First-principles data

crystal, symmetry, system, theory, remark, ħω_p of the lowest plasmon (most conductive polarisation or polarisation average) [eV]
platinum telluride (PtTe₅), P2₁/m, "wavelength: 633, thickness: 10", "r2SCAN, for the best-conducting or the mean polarisation", above a zero of ε1 at 4.92 eV that is too damped to count, 17.51